PBE0-D4//rev-vdW-DF2 run on sublimation 1/2 Ga2(C7H16NO)2(tBu)4(s) → GaC15H34NO(g) (C7H16NO has SMILES CC(C)(C)NCCC[O-]), disordered molecular crystal modeled as ordered, space group C2/c, 4 formula units in the primitive cell (remark: the same calculation in rev-vdW-DF2 missed its lab check on differences between like compounds) finished: static sublimation energy without vibrational contributions = 108.7 kJ/mol, enthalpy of sublimation at 298 K, estimated as the static sublimation energy minus 2RT = 103.8 kJ/mol